DFT results

A surface Ti atom (bonded to 5 O, and to N of the adsorbate; 0.7 Å below the adsorbate-free surface's top heavy atom) beside intact adsorbed N2H4 on bare (101) surface of anatase TiO2 (coverage 0.86 per nm²) was studied in PBEsol ΔSCF on r2SCAN+rVV10 geometries (remark: its calibration, in a metal, may not carry over; less sure, as electrons probably drifted into a level that the hole pulls down; less sure for a transition metal in a compound), where its core-level Ti 2p3/2 binding energy (from the vacuum level of the adsorbate-free surface, calibrated to one measured line) equals 462.83 eV.
Within RPBE ΔSCF on r2SCAN+rVV10 geometries, a surface Ti atom (bonded to 5 N, and to O of the adsorbate; level with the adsorbate-free surface's top heavy atom; one of 3 alike) beside the adsorbed product of the step Ti(OiPr)4 → Ti(OiPr)3* + OiPr* on bare TiN(100) (coverage 0.86 per nm²) (remark: its lab check passed, but had no case like this; not fully relaxed in its magnetic state; its calibration, in a metal, may not carry over; the product may have lower forms) is found to have a core-level Ti 2p3/2 binding energy (from the Fermi level, calibrated to one measured line) of 454.96 eV.